First-principles data

With DFT (PBEsol), we obtain for Ba2CdF6 (space group I4/mmm, tetragonal) (in the unit cell of Ba2MgF6) an elastic constant C33 of 87.82 GPa, an elastic constant C44 of 19.03 GPa, a Poisson's ratio (Hill average) of 0.369, a longitudinal speed of sound in a polycrystal of 4.648 km/s, a transverse speed of sound in a polycrystal of 2.119 km/s and an elastic Debye temperature of 290.2 K.